Calculated properties

Fe3IBr7 (P1) was studied in r2SCAN+U+rVV10, where its me* equals 9.90 m0. Within r2SCAN+U, Ni2Co3Te3O16 (Cm) is found to have a me* of 1.60 m0.